Simulation summary

| Compound | Symmetry | System | Method | Remark | Result | measured |
|---|---|---|---|---|---|---|
| AlW₆Mo | No. 12 | - | HISS | - | calculated bandgap energy 0.00 eV | - |
| NaKCsP(101̄0) | No. 164 | 4.5 Å thick film | HLE16 | - | IP 1.67 eV | - |
| Zr5InPb3 | P63/mcm | Ga substituting for In, 1 in 4 | HSE06 | - | mean density of states in a window of roughly ±0.4 eV centred on E_F 0.510 states/eV per atom | - |
| nickel oxalate (NiC₂O₄) | No. 14 | point defect V(C)[0], 28-atom host supercell | PBEsol | not the ground state | net spin magnetization integrated over the cell 8 μB; largest local magnetic moment (spin contribution) 1.601 μB | - |
| Pd₂Te₂SeS | - | point defect Cl(Se) in a sheet, sublattice concentration 1/4 | rVV10 | doubtful | electron work function 6.16 eV | - |
| InCuPtMg | No. 216 | - | SevenNet-0 (machine-learned potential) | without LO-TO splitting | highest-frequency Γ mode without LO–TO splitting 218 cm-1 | - |
| NiSbO₂ | No. 20 | point defect V(Sb)[0], 32-atom host supercell | HSE06 | - | mean density of states in a window of roughly ±0.4 eV centred on E_F 0.036 states/eV per atom; near-E_F spin polarization -98.49 %; net spin magnetization integrated over the cell 11 μB; largest local magnetic moment (spin contribution) 1.633 μB | - |
| wurtzite InN | P63mc | Li substituting for In, 1 in 18 | HSE06 | - | calculated max. energy gap near E_F 0.284 eV; calculated occupied-unoccupied gap 0.000 eV; net spin magnetization integrated over the cell 2 μB; largest local magnetic moment (spin contribution) 0.313 μB | undoped InN (P63mc): band gap 0.7 eV (approximate) |
| AlFeLa₂O₆ | No. 87 | point defect V(La)[0], 40-atom cell, μ_i = μ_i(pure element) | OFR2 | not the ground state; doubtful: it includes the strain energy of another functional's geometry | E_form 8.97 eV | - |
| MnSc₃Mg₂S₈ | No. 166 | - | PBEsol+DMFT | - | maximum PM-phase persistent d-shell moment 3.913 μB; max. d-shell μ_inst 4.044 μB | - |
| PdRh₅Y₆(010) | No. 65 | 7.2 Å thick film | HSE06 | doubtful: it includes the strain energy of another functional's geometry | specific surface energy 1.36 J m⁻² | - |
| Sn₃InMg₁₂ | No. 123 | point defect Sn(Mg)[0] (site 3 of 5), 32-atom cell, μ_i = μ_i(pure element) | rMS-RPBEl | doubtful: it includes the strain energy of another functional's geometry | E_form 0.11 eV | - |
| Hf2Zr2SSe7 | P3m1 | neutral Se vacancy (site 5 of 7), 48-atom cell, from the pure elements | r2SCAN+rVV10 | - | E_form 4.23 eV | - |
| RuNaF₆ | No. 5 | - | BLYP | - | magnetization M 0.38 μB/atom | - |
| LiCl2 | P-1 | (100) surface, 10.5 Å film | PBEsol | - | calculated E_g (direct) 2.705 eV | - |
| Ga₉Zr₂Y | No. 123 | point defect Ta(Zr), sublattice concentration 1/4 | r2SCAN+D3(BJ) | - | mean density of states in a window of roughly ±0.4 eV centred on E_F 0.366 states/eV per atom | - |